Calculated properties

* a-InGaZnO (In:Ga:Zn = 3:1:2), O atom (bonded to 2 In and 1 Ga; 3.63 Å from the defect) at interstitial H (charge -1; as a hydroxyl; nearest metals In at 2.5 Å, In at 2.6 Å, Zn at 2.6 Å, Zn at 2.7 Å and Zn at 2.7 Å): r²SCAN (remark: not checked against measurements; a learned potential made the glass; metals trap two of the electrons, and in HSE06 such forms are almost never as stable as charge +1; includes a lasting rearrangement of the glass; without the cell's charged background, about 0.2 eV higher per unit of positive charge; with the core hole its sign may differ) initial-state O 1s binding-energy shift (relative to its element's mean in the defect-free film) -0.45 eV, initial-state O 1s binding-energy shift (relative to the same atom without the defect) 0.21 eV
* hydroxylated α-Al2O3(0001), with 15.3 bridging OH per nm², band of the Al-O stretch of O bonded to two Al and Ru (mixed with the bend of CH bonded to two C and Ru; one mode per cell) at the reacting site after the step O-H* + Ru(EtCp)2 → O-Ru(EtCp)* + EtCpH, 1.4 nm² cell: GGA-PBEsol (remark: the product may have lower forms) mean length of the stretching bonds 1.785 Å
* Zn diffusion along the Σ = 5 symmetrical [001] tilt boundary on the (210) plane in body-centred cubic Mo: r²SCAN (remark: this method missed its lab check; may depend on the cell's width) activation energy including any defect formation (along [001]) 2.59 eV, activation energy including any defect formation (along [1-20]) 3.35 eV, activation energy in the easiest direction minus the bulk's -1.76 eV, activation energy in the easiest direction minus the bulk's, plus the segregation energy -2.39 eV
* gaseous BrO2, name: bromine dioxide: G0W0@ωB97X-D3(BJ)//ωB97X-D3(BJ) (remark: not checked against measurements) binding energy of occupied level 1 (counted from the highest, with levels of like energy grouped) 10.5 eV, binding energy of occupied level 2 (counted from the highest, with levels of like energy grouped) 11.5 eV, binding energy of occupied level 3 (counted from the highest, with levels of like energy grouped) 12.2 eV, binding energy of occupied level 4 (counted from the highest, with levels of like energy grouped) 12.5 eV, binding energy of occupied level 5 (counted from the highest, with levels of like energy grouped) 13.3 eV, binding energy of occupied level 6 (counted from the highest, with levels of like energy grouped) 15.6 eV
* gallium zinc oxide (amorphous, 5 Ga per 1 Zn), O atom (bonded to 2 Ga and 1 Zn at 1.86 to 1.89 Å), defect-free quenched configuration #5: LAK on r2SCAN geometries (remark: such values missed their lab check; a learned potential made the glass) quadrupole coupling C_Q of ¹⁷O 4.92 MHz
* Al$_{0.75}$Sc$_{0.25}$N with 6.25% cation-site Hf doping compensated by 2.08% cation-site vacancies in the layered-hexagonal (h-BN-type) phase, layers held planar, lattice-matched in plane to wurtzite (0001), biaxially strained by -1%, one SQS supercell (Al$_{32}$Sc$_{12}$Hf$_3$N$_{48}$): r2SCAN+rVV10 (remark: not checked against measurements) lattice constant a 3.241 Å, lattice constant c 4.549 Å
* HfZrO4 (space group Pc), Sr on Hf's site next to a vacancy of O, polar orthorhombic phase, Hf and Zr in alternate (001) planes, charge 0, on the O site with 2 Hf at 2.04 to 2.13 Å and 1 Zr at 2.17 Å, atom: Sr with 7 O at 2.32 to 2.81 Å, part of the defect: HSE06 ΔSCF on r2SCAN geometries (remark: such values missed their lab check, which had only other elements) core-level Sr 3d binding-energy shift (relative to Sr on Hf's site at charge -2) 1.41 eV
* V_N near the HfO$_2$/GaN(0001) interface, 0.9 Å into the GaN from interface 2, the N face, (000-1), of GaN against HfO2, total charge +2, reaction: H in the N vacancy → the vacancy + H on a nearby anion: r2SCAN + transition-state theory with a kT/h prefactor (remark: one path at one site in one model; not checked against measurements) log10 of the zero-point-corrected forward rate per second (at 125 °C) -11.4, log10 of the zero-point-corrected forward rate per second (at 400 °C) -1.3